Simulation summary

Compound	System	Method	Remark	ASR (area-specific resistance) [fΩ m²]	Mean electron reflectance for upward incidence from the lower Ru [%]	Mean backscattering probability for electrons from the upper HfAl [%]	Landauer conductance per unit cross-sectional area [×10¹⁵ S/m²]
Ru(0001)/HfAl(001) junction between hcp Ru and CrB-type HfAl	listed from the bottom up, matched at 8:3 surface cells, strained by up to 2%, close-packed rows parallel	PBEsol + SOC + Landauer transport	the same calculation in r2SCAN missed its lab check on sharp joins of pure metals; an idealized interface	2.73	85.8	41.4	0.2326